Crystal; Space group; Case; Functional; Remark; Result
tantalum trialuminide; I4/mmm; v_Al–N_i complex, Al vacancy at Wyckoff 2b, D0_22 structure; GGA-PBEsol; not checked against measurements; "defect formation energy relative to the lowest-energy N site at the Al-rich limit where a native defect becomes spontaneous 2.15 eV; defect formation energy relative to the lowest-energy N site at the Ta-rich limit where a native defect becomes spontaneous 0.17 eV; relative formation energy of N (most stable site = 0) at chemical potentials midway between the two limits 0.64 eV"
NiAl; Pm-3m; N at a vacancy of Ni near Ni on Al's site; r²SCAN; not checked against measurements; "defect formation energy relative to the lowest-energy N site at the Ni-rich limit where a native defect becomes spontaneous 0.00 eV; defect formation energy relative to the lowest-energy N site at the Al-rich limit where a native defect becomes spontaneous 2.01 eV; relative formation energy of N (most stable site = 0) at chemical potentials midway between the two limits 0.99 eV"